Simulation summary

With HISS+SOC, we obtain for the (100) surface of Cu2InAlTe4 (I-4) (15.2 Å film) an ionization potential of 5.30 eV.

With HSE, we obtain for a (010)-oriented surface of Hg2 Mg1 Te3 (Cc, monoclinic) (6.9 Å slab) an ionization potential of 5.49 eV.

Calculations on a (110)-oriented surface of Pb5 S3 Se2 (I4/mmm, tetragonal) (6.0 Å slab) with rev-vdW-DF2 yield an ionization potential of 4.50 eV.

Calculations on a (10-10)-oriented surface of Pb2 S2 Sn1 Te1 (P-3m1, trigonal) (11.1 Å slab) with SCAN+rVV10 (remark: doubtful: the cell's symmetry or starting geometry may have kept it from a lower structure) yield an ionization potential of 4.96 eV.

Calculations on an isolated sheet of Hf1 Se4 Te1 with GGA-PBEsol yield an ionization potential of 5.62 eV.

With HISS, we obtain for the (100) surface of In4GaP2As3 (C2) (18.7 Å film) an ionization potential of 5.07 eV.

With HSE, we obtain for a (11-20)-oriented surface of Cd2 Mg1 Se2 Te1 (P3m1, trigonal) (8.7 Å slab) an ionization potential of 6.15 eV.

Calculations on a (100)-oriented surface of Al2 B1 P3 (Imm2, orthorhombic) (5.4 Å slab) with r²SCAN yield an ionization potential of 5.63 eV.

Calculations on Cl replacing Br (Cl_Br) in a sheet of Br2 S2 Zr1 (Cl doping level: 25%) with WC (remark: doubtful: the result may have an error that comes from the set-up or the analysis) yield an ionization potential of 6.11 eV.

With HSE, we obtain for a (11-20)-oriented surface of Cd1 In1 S1 Sb1 (R3m, rhombohedral) (6.6 Å slab) an ionization potential of 5.49 eV.

With r2SCAN+D4, we obtain for a (010)-oriented surface of Ca5 Mg1 S6 (C2/m, monoclinic) (5.9 Å slab) an ionization potential of 4.10 eV.

Calculations on an isolated sheet of S4 Sn1 Te1 (P2/m, monoclinic) (layer count 1) with r2SCAN+D3(BJ) yield an ionization potential of 6.11 eV.

With HSE, we obtain for the (010) surface of LaCuO3 (Pbcm) (12.6 Å film) an ionization potential of 5.65 eV.

With r2SCAN+rVV10, we obtain for a (001)-oriented surface of Hf3 N4 (C2/m, monoclinic) (5.4 Å slab) an ionization potential of 5.15 eV.

With LDA, we obtain for a (100)-oriented surface of Pb3 Se1 Sn2 Te4 (I4/mmm, tetragonal) (8.9 Å slab) an ionization potential of 4.63 eV.

Calculations on the (010) surface of CaMg5Se6 (C2/m) (5.9 Å film) with HISS+SOC yield an ionization potential of 5.28 eV.

Calculations on a (100)-oriented surface of Al1 Cl4 Cs1 (Pnma, orthorhombic) (5.8 Å slab) with TASK yield an ionization potential of 8.06 eV.

With GGA-PBEsol, we obtain for the (010) surface of Cr2O3 (Immm) (3.9 Å film) (remark: not the ground state) an ionization potential of 4.01 eV.

With LDA, we obtain for a (11-20)-oriented surface of Al1 Ga2 In1 O6 (R-3, rhombohedral) (7.8 Å slab) an ionization potential of 7.61 eV.

With LDA, we obtain for the (100) surface of MgZnO2 (P-4m2) (4.9 Å film) an ionization potential of 5.65 eV.

Calculations on an isolated sheet of Hf2 S7 Se3 Zr3 with r²SCAN yield an ionization potential of 6.31 eV.

Calculations on a (110)-oriented surface of Li1 Se2 Tl1 (I-42d, tetragonal) (4.2 Å slab) with r²SCAN yield an ionization potential of 6.06 eV.

Calculations on a (001)-oriented surface of Sc2 Se3 (Fddd, orthorhombic) (11.4 Å slab) with GGA-PBEsol yield an ionization potential of 5.29 eV.

Calculations on the (101) surface of CaY2As2 (P4/mbm) (10.5 Å film) with r²SCAN yield an ionization potential of 3.07 eV.

Calculations on an isolated sheet of F2 I2 O6 Sn1 with WC yield an ionization potential of 7.39 eV.

Calculations on a (100) film of PtSiS (about 9 Å thick, with O for the outermost S) with GGA-PBEsol yield an ionization potential of 5.27 eV.

With r2SCAN+D3(BJ), we obtain for an isolated sheet of S1 Te3 W2 (Pm, monoclinic) (layer count 1) (remark: doubtful) an ionization potential of 4.88 eV.

Calculations on a film, in (11-20) orientation, of Cd1 In1 Sb1 Se1 (thickness t ≈ 9 Å (ordered-cell indices), As substitution at the outermost Sb sites) with HSE yield an ionization potential of 5.63 eV.

Calculations on an isolated sheet of Ga4 S2 Se1 Te1 (Pm, monoclinic) (3 ML) with r2SCAN+D3(BJ)-ATM (remark: doubtful) yield an ionization potential of 5.10 eV.

Calculations on a (010)-oriented surface of Al2 Cu1 I1 Se3 (Cm, monoclinic) (3.9 Å slab) with GGA-PBEsol yield an ionization potential of 5.36 eV.

Calculations on the (110) surface of Ag2CdGeSe2Te2 (Fmm2) (6.1 Å film) with GGA-PBEsol yield an ionization potential of 5.23 eV.

Calculations on Bi replacing Se (Bi_Se) in a sheet of Mg1 P1 Se3 (1 in every 24 substituted) with HSE (remark: doubtful) yield an ionization potential of 5.84 eV.